{"formula": "AgHF2", "sg": "P63/mmc", "xc": "MS1", "mean atomic volume [A^3/atom]": 14.5}
{"formula": "V2Ga", "sg": "Cmcm", "xc": "r2SCAN+D3(BJ)-ATM", "remark": "doubtful: the cells may differ in a second way, such as a distortion that only some of them made, so their differences needn't come from the stated change", "ΔEf [eV atom⁻¹]": -0.24}